compound & symmetry & functional & remark & result \\
\hline
cubic NbIr₃(110) on a cubic ZnTe(110) substrate, coincidence cell 2 & - & r2SCAN+rVV10 with HSE06 band edges & this method failed a lab check: a barrier's change between two metals on one substrate & Schottky barrier Φ_n 0.974 eV; Schottky barrier Φ_p 1.06 eV \\
CdSrPF & P4/nmm & DFT-HSE06 & - & theoretical energy gap 2.08 eV \\
cubic PrCd(100) grown on tetragonal Cs₂HgO₂(001) & - & r2SCAN+rVV10 & this method failed a lab check: work of separation & work of interfacial separation 1.75 J m-2 \\
ZrS₂/ZrSe₂ heterobilayer & - & HSE06 with r2SCAN's spin-orbit shift & - & theoretical energy gap of the bottom layer 1.08 eV; theoretical energy gap of the top layer 1.98 eV \\